Computed values

Q: What does optB88-vdW give for NbMo3C2N2 (P-3m1) (remark: doubtful: it includes the strain energy of another functional's geometry)?
A: The ΔEf is -0.47 eV atom⁻¹.

Q: What does HSE06 give for Ti₂ZnN MAX phase (remark: doubtful: it includes the strain energy of another functional's geometry)?
A: The ΔEf is -1.11 eV atom⁻¹.